{"compound": "an O vacancy with added N near the interface of amorphous HfO2 on amorphous InGa3Zn2O8", "system": "5.8 Å into the amorphous HfO2 from interface 1", "method": "TASK", "remark": "one site in one model; a metastable level in HSE06; the defect moves or rebonds away from this site; includes a wider rearrangement of the stack; the same calculation in HSE06 missed its lab check", "+3/+2 CTL referenced to the VBM of amorphous InGa3Zn2O8 [eV]": 1.62, "+2/+1 CTL referenced to the VBM of amorphous InGa3Zn2O8 [eV]": 2.20, "+1/0 CTL referenced to the VBM of amorphous InGa3Zn2O8 [eV]": 1.50}
{"compound": "substitutional nitrogen (N_O) near the interface in an amorphous Al2O3-on-InGa3Zn2O8 stack, both layers amorphous", "system": "within non-crystalline InGa3Zn2O8, 0.2 Å from interface no. 1", "method": "TASK", "remark": "one site in one model; the same calculation in HSE06 missed its lab check", "0/-1 CTL referenced to the VBM of amorphous InGa3Zn2O8 [eV]": 1.39}